Computed values

PBEsol run on Mo2PtCu [P4mm] finished: density of states within about 0.2 eV of the Fermi level = 0.740 states/eV per atom, mean Fermi velocity = 2.765 10⁵ m/s
PW91 run on B2 CoAl finished: density of states within about 0.2 eV of the Fermi level = 0.453 states/eV per atom, mean Fermi velocity = 3.081 10⁵ m/s